Computed values

Task: estimate the HSE06-D3(BJ)//r2SCAN+rVV10 result for SiCl4 adsorbed on amorphous SiO<sub>2</sub> surface with an OH density of 4.1 nm⁻² (1.45 nm² cell) (remark: not checked against measurements; one patch of a glass that a learned potential made; the reference surface relaxed to a lower form; the slab has a lower form).
Answer: E<sub>ads</sub> of the molecule (negative = bound) -0.75 eV